compound  system  method  remark  frozen-atom removal energy (to take neutral SiF far away with every atom frozen) [eV]
initially bare Si(100), with buckled dimers (p(2×2)), then modified (added HF: 0.8 per nm²)  recoil ejection of SiF from the surface, kick along the outward normal to the group SiF as a whole, which has 3 Si-Si bonds to the surface and whose Si lies 1.49 Å below the highest atom, 1.18 nm² cell at 0 K  r²SCAN  this method missed its lab check on differences between elements' cohesive energies  6.20